DFT results

At the rev-vdW-DF2 level, the reaction Ti(N(CH3)2)* + H* → Ti* + HN(CH3)2* on N/Ti-terminated TiN(100) (remark: the saddle is only one stage's, and another may be higher; DFT didn't follow the whole path) shows a Ti–N distance in the transition state, breaking bond of 3.82 angstrom, a N···H distance in the TS geometry (bond making) of 1.02 angstrom, an imaginary frequency of the transition state (magnitude, rigid slab) of 110 1/cm, a q_ads(TS), net Bader charge of 0.37 e and a ZPE correction to the forward barrier of 0.15 eV.